DFT results

spinel Cr₂MnS₄(310) slab / r2SCAN meta-GGA (remark: may be polar) / surface energy: 0.93 J/m²
strontium copper antimonide Sr₃Cu₄Sb₄ (space group C2/m, No. 12) / r2SCAN meta-GGA / magnetic moment: 0.00 μ_B/atom
Sb₄Se₂Te (space group R3̄m, No. 166), gap: HSE06 / Meep, on r2SCAN+D4 / best focus (BF) difference between two pitches on the photomask: 13.8 nm / dense-line contrast of the mask: 93.9 %
Tb-Mg-Pd compound TbMgPd (space group P6̄2m, No. 189), (112̄1) slab / r2SCAN meta-GGA / surface energy: 1.08 J/m²